Relaxed structures from a DFT study of P on Si's site next to Ti on Hf's site in HfSiO4 (I41/amd)

They can include metastable forms, forms that only their symmetry keeps from distorting, and reference structures, such as a clean host or a free molecule. Many lattices were held, and may come from another functional. Learned potentials proposed many of the starting structures, and made any amorphous part.

A supercell with the defect (15 Hf, 64 O, 1 P, 15 Si and 1 Ti atoms, charge +1), relaxed in r2SCAN:
96
Lattice="-6.5812 -6.5812 -5.9708 -6.5812 6.5812 5.9708 -6.5812 6.5812 -5.9708" pbc="T T T"
O -13.152 0.433 -10.778
Si -13.161 1.646 -9.696
O -14.392 1.646 -8.633
O -11.951 1.646 -8.613
Hf -9.872 1.646 -8.203
O -9.872 -2.964 -7.791
O -9.871 -0.486 -7.806
O -16.453 3.721 -7.833
O -9.872 3.777 -7.806
O -13.164 3.722 -7.129
Si -9.872 -1.712 -6.733
Hf -13.161 1.646 -6.708
Si -16.453 4.927 -6.731
Si -9.872 5.003 -6.733
O -11.085 1.645 -6.302
O -8.659 1.646 -6.302
O -11.083 -1.672 -5.644
O -8.661 -1.671 -5.644
O -17.663 4.917 -5.647
O -15.243 4.917 -5.646
O -11.083 4.962 -5.644
O -8.661 4.963 -5.644
Hf -6.577 -1.641 -5.224
Si -9.872 1.646 -5.227
Hf -13.166 4.932 -5.224
Hf -6.577 4.933 -5.224
O -6.57 -3.723 -4.808
O -13.191 0.434 -4.796
O -6.552 0.434 -4.796
O -13.19 2.857 -4.796
O -6.552 2.857 -4.796
O -13.173 7.014 -4.807
O -9.872 7.055 -4.224
O -9.872 0.436 -4.141
O -9.872 2.855 -4.142
O -16.453 7.012 -4.141
Hf -9.872 -1.615 -3.753
Hf -9.872 4.906 -3.753
Si -13.218 1.646 -3.711
Si -6.526 1.645 -3.711
Hf -16.453 4.931 -3.734
Si -13.164 8.227 -3.725
O -7.799 -1.648 -3.321
O -5.366 -1.638 -3.316
O -14.378 4.928 -3.316
O -11.945 4.938 -3.32
O -7.799 4.939 -3.32
O -5.366 4.929 -3.316
O -11.934 8.227 -2.662
O -14.458 1.646 -2.628
O -11.992 1.646 -2.638
O -7.751 1.645 -2.638
O -5.286 1.645 -2.628
O -14.374 8.227 -2.642
Ti -3.291 1.646 -2.345
Si -6.582 -1.643 -2.239
Hf -9.872 1.646 -2.238
Si -13.162 4.934 -2.239
Si -6.582 4.934 -2.239
Hf -9.872 8.227 -2.207
O -9.872 6.151 -1.862
O -9.872 -0.43 -1.831
O -3.291 -0.326 -1.82
O -9.872 3.722 -1.83
O -6.576 -0.425 -1.16
O -13.168 3.717 -1.16
O -6.576 3.716 -1.16
O -6.582 6.15 -1.158
O -13.161 6.15 -1.159
O -13.162 10.304 -1.158
Si -9.872 4.945 -0.76
Hf -13.145 1.646 -0.725
Hf -6.599 1.645 -0.725
Hf -13.164 8.227 -0.737
O -11.082 1.645 -0.336
O -8.662 1.646 -0.336
O -11.078 8.226 -0.33
O -8.665 8.227 -0.33
O -4.474 1.646 -0.239
O -2.107 1.646 -0.238
O -11.082 4.956 0.324
O -8.662 4.956 0.324
P -3.291 1.646 0.734
Hf -6.585 4.94 0.747
Si -9.872 1.646 0.753
Si -9.872 8.227 0.754
O -6.592 2.858 1.163
O -3.291 2.817 1.746
O -9.872 2.86 1.83
O -9.872 7.036 1.858
O -9.872 9.418 1.857
Hf -9.872 4.941 2.237
O -7.797 4.943 2.654
O -5.364 4.933 2.65
Si -6.581 4.938 3.732
O -6.587 6.156 4.811

A supercell with the defect (15 Hf, 64 O, 1 P, 15 Si and 1 Ti atoms, charge +1), relaxed in HSE06:
96
Lattice="-6.5812 -6.5812 -5.9708 -6.5812 6.5812 5.9708 -6.5812 6.5812 -5.9708" pbc="T T T"
O -13.149 0.435 -10.779
Si -13.16 1.645 -9.695
O -14.388 1.645 -8.629
O -11.953 1.645 -8.61
Hf -9.872 1.646 -8.203
O -9.872 -2.966 -7.794
O -9.872 -0.492 -7.808
O -16.453 3.723 -7.834
O -9.871 3.784 -7.809
O -13.164 3.726 -7.128
Si -9.872 -1.716 -6.734
Hf -13.16 1.646 -6.708
Si -16.453 4.927 -6.731
Si -9.872 5.008 -6.734
O -11.082 1.646 -6.305
O -8.662 1.646 -6.305
O -11.08 -1.672 -5.643
O -8.664 -1.672 -5.642
O -17.66 4.916 -5.643
O -15.246 4.916 -5.643
O -11.079 4.963 -5.643
O -8.664 4.963 -5.643
Hf -6.577 -1.641 -5.224
Si -9.872 1.646 -5.227
Hf -13.166 4.932 -5.224
Hf -6.577 4.932 -5.224
O -6.568 -3.726 -4.808
O -13.192 0.437 -4.799
O -6.553 0.437 -4.799
O -13.191 2.854 -4.799
O -6.553 2.854 -4.799
O -13.175 7.017 -4.809
O -9.872 7.058 -4.223
O -9.872 0.44 -4.139
O -9.872 2.852 -4.139
O -16.453 7.015 -4.138
Hf -9.872 -1.613 -3.754
Hf -9.872 4.904 -3.754
Si -13.22 1.645 -3.711
Si -6.523 1.645 -3.712
Hf -16.453 4.932 -3.733
Si -13.165 8.227 -3.724
O -7.796 -1.645 -3.323
O -5.368 -1.636 -3.318
O -14.375 4.928 -3.318
O -11.947 4.937 -3.323
O -7.796 4.937 -3.323
O -5.368 4.928 -3.318
O -11.937 8.226 -2.659
O -14.462 1.645 -2.631
O -11.999 1.645 -2.635
O -7.745 1.646 -2.636
O -5.282 1.646 -2.631
O -14.372 8.226 -2.64
Ti -3.291 1.646 -2.361
Si -6.582 -1.642 -2.239
Hf -9.872 1.645 -2.237
Si -13.162 4.934 -2.239
Si -6.582 4.934 -2.239
Hf -9.872 8.227 -2.205
O -9.872 6.149 -1.863
O -9.872 -0.433 -1.832
O -3.29 -0.324 -1.824
O -9.872 3.724 -1.832
O -6.577 -0.427 -1.157
O -13.166 3.719 -1.157
O -6.577 3.719 -1.157
O -13.161 6.147 -1.157
O -6.583 6.147 -1.157
O -13.161 10.307 -1.157
Si -9.872 4.945 -0.76
Hf -13.144 1.646 -0.724
Hf -6.6 1.646 -0.724
Hf -13.165 8.227 -0.738
O -11.079 1.646 -0.338
O -8.665 1.646 -0.338
O -11.076 8.227 -0.332
O -8.668 8.227 -0.331
O -4.473 1.645 -0.238
O -2.108 1.645 -0.238
O -11.079 4.955 0.327
O -8.665 4.955 0.327
P -3.291 1.646 0.733
Hf -6.585 4.94 0.747
Si -9.872 1.646 0.753
Si -9.872 8.227 0.753
O -6.594 2.856 1.162
O -3.291 2.815 1.748
O -9.872 2.857 1.833
O -9.872 7.043 1.864
O -9.872 9.41 1.865
Hf -9.872 4.94 2.238
O -5.366 4.936 2.648
O -7.794 4.945 2.653
Si -6.581 4.939 3.732
O -6.585 6.154 4.814

A supercell with the defect (15 Hf, 64 O, 1 P, 15 Si and 1 Ti atoms, charge +1), relaxed in PBEsol:
96
Lattice="-6.5812 -6.5812 -5.9708 -6.5812 6.5812 5.9708 -6.5812 6.5812 -5.9708" pbc="T T T"
O -13.152 0.431 -10.788
Si -13.16 1.645 -9.695
O -14.394 1.645 -8.623
O -11.948 1.645 -8.604
Hf -9.872 1.646 -8.203
O -9.872 -2.965 -7.799
O -9.872 -0.481 -7.815
O -16.453 3.719 -7.844
O -9.871 3.772 -7.815
O -13.165 3.72 -7.12
Si -9.872 -1.71 -6.733
Hf -13.162 1.646 -6.707
Si -16.453 4.927 -6.732
Si -9.872 5.001 -6.734
O -11.088 1.646 -6.311
O -8.656 1.646 -6.312
O -11.085 -1.668 -5.635
O -8.659 -1.669 -5.635
O -17.665 4.916 -5.637
O -15.241 4.916 -5.637
O -11.085 4.96 -5.636
O -8.658 4.96 -5.636
Hf -6.577 -1.641 -5.224
Si -9.872 1.646 -5.228
Hf -13.166 4.932 -5.224
Hf -6.577 4.932 -5.224
O -6.572 -3.721 -4.817
O -13.191 0.432 -4.806
O -6.553 0.432 -4.806
O -13.191 2.859 -4.805
O -6.553 2.859 -4.806
O -13.172 7.012 -4.817
O -9.872 7.052 -4.217
O -9.872 0.435 -4.132
O -9.872 2.857 -4.132
O -16.453 7.01 -4.131
Hf -9.872 -1.615 -3.754
Hf -9.872 4.907 -3.754
Si -13.219 1.645 -3.71
Si -6.525 1.646 -3.71
Hf -16.453 4.929 -3.734
Si -13.165 8.227 -3.725
O -7.801 -1.648 -3.33
O -5.363 -1.637 -3.325
O -14.38 4.929 -3.326
O -11.942 4.94 -3.33
O -7.801 4.94 -3.33
O -5.363 4.929 -3.325
O -11.931 8.227 -2.652
O -14.46 1.645 -2.616
O -11.989 1.645 -2.63
O -7.756 1.646 -2.63
O -5.284 1.646 -2.616
O -14.377 8.227 -2.633
Ti -3.291 1.646 -2.331
Si -6.582 -1.643 -2.239
Hf -9.872 1.646 -2.239
Si -13.162 4.935 -2.239
Si -6.582 4.935 -2.239
Hf -9.872 8.227 -2.206
O -9.872 6.153 -1.873
O -9.872 -0.428 -1.84
O -3.291 -0.325 -1.829
O -9.872 3.72 -1.84
O -6.577 -0.423 -1.15
O -13.168 3.715 -1.15
O -6.577 3.715 -1.15
O -13.16 6.153 -1.149
O -6.584 6.153 -1.149
O -13.16 10.301 -1.149
Si -9.872 4.946 -0.761
Hf -13.144 1.646 -0.726
Hf -6.6 1.646 -0.726
Hf -13.163 8.227 -0.737
O -11.084 1.646 -0.347
O -8.66 1.646 -0.346
O -4.475 1.646 -0.259
O -2.107 1.646 -0.259
O -11.08 8.227 -0.338
O -8.664 8.227 -0.337
O -11.084 4.956 0.334
O -8.66 4.956 0.334
P -3.291 1.646 0.731
Hf -6.585 4.941 0.747
Si -9.872 1.646 0.753
Si -9.872 8.227 0.759
O -6.591 2.861 1.154
O -3.291 2.821 1.754
O -9.872 2.863 1.84
O -9.872 7.034 1.871
O -9.872 9.419 1.872
Hf -9.872 4.943 2.237
O -7.799 4.944 2.645
O -5.361 4.933 2.641
Si -6.58 4.938 3.732
O -6.586 6.158 4.821

A supercell with the defect (15 Hf, 64 O, 1 P, 15 Si and 1 Ti atoms, charge +1), relaxed in RPBE:
96
Lattice="-6.5812 -6.5812 -5.9708 -6.5812 6.5812 5.9708 -6.5812 6.5812 -5.9708" pbc="T T T"
O -13.153 0.427 -10.778
Si -13.161 1.645 -9.695
O -14.397 1.645 -8.633
O -11.944 1.645 -8.614
Hf -9.872 1.646 -8.203
O -9.872 -2.969 -7.788
O -9.872 -0.476 -7.804
O -16.453 3.717 -7.833
O -9.871 3.768 -7.805
O -13.164 3.716 -7.13
Si -9.872 -1.71 -6.734
Hf -13.162 1.646 -6.707
Si -16.453 4.927 -6.731
Si -9.872 5.001 -6.734
O -11.091 1.646 -6.301
O -8.653 1.646 -6.301
O -11.089 -1.668 -5.646
O -8.655 -1.669 -5.645
O -17.669 4.916 -5.647
O -15.237 4.916 -5.647
O -11.088 4.96 -5.646
O -8.655 4.96 -5.646
Hf -6.578 -1.641 -5.224
Si -9.872 1.646 -5.228
Hf -13.166 4.932 -5.224
Hf -6.577 4.932 -5.224
O -6.572 -3.717 -4.807
O -13.19 0.428 -4.795
O -6.554 0.429 -4.795
O -13.19 2.862 -4.794
O -6.554 2.863 -4.795
O -13.171 7.008 -4.807
O -9.872 7.047 -4.223
O -9.872 0.431 -4.142
O -9.872 2.86 -4.142
O -16.453 7.006 -4.142
Hf -9.872 -1.615 -3.753
Hf -9.872 4.906 -3.754
Si -13.218 1.645 -3.71
Si -6.526 1.646 -3.71
Hf -16.453 4.93 -3.733
Si -13.164 8.227 -3.725
O -7.805 -1.649 -3.32
O -5.36 -1.638 -3.315
O -14.384 4.93 -3.315
O -11.938 4.941 -3.32
O -7.805 4.94 -3.32
O -5.36 4.929 -3.315
O -11.928 8.227 -2.662
O -14.463 1.645 -2.626
O -11.984 1.645 -2.64
O -7.76 1.646 -2.641
O -5.282 1.646 -2.626
O -14.381 8.226 -2.644
Ti -3.291 1.645 -2.331
Si -6.582 -1.644 -2.239
Hf -9.872 1.646 -2.239
Si -13.161 4.935 -2.239
Si -6.582 4.935 -2.239
Hf -9.872 8.227 -2.204
O -9.872 6.156 -1.862
O -9.872 -0.424 -1.83
O -3.29 -0.321 -1.818
O -9.872 3.716 -1.83
O -6.577 -0.42 -1.161
O -13.167 3.711 -1.161
O -6.577 3.711 -1.161
O -13.161 6.156 -1.159
O -6.583 6.157 -1.159
O -13.161 10.297 -1.159
Si -9.872 4.945 -0.761
Hf -13.144 1.646 -0.727
Hf -6.6 1.646 -0.727
Hf -13.163 8.227 -0.737
O -11.087 1.646 -0.336
O -8.657 1.646 -0.336
O -4.479 1.646 -0.255
O -2.103 1.645 -0.255
O -11.084 8.227 -0.327
O -8.66 8.227 -0.327
O -11.088 4.955 0.323
O -8.656 4.955 0.324
P -3.291 1.646 0.73
Hf -6.585 4.94 0.747
Si -9.872 1.646 0.753
Si -9.872 8.227 0.759
O -6.59 2.864 1.164
O -3.291 2.825 1.748
O -9.872 2.866 1.829
O -9.872 7.029 1.859
O -9.872 9.425 1.86
Hf -9.872 4.943 2.237
O -7.803 4.943 2.656
O -5.357 4.932 2.651
Si -6.58 4.938 3.732
O -6.586 6.161 4.81
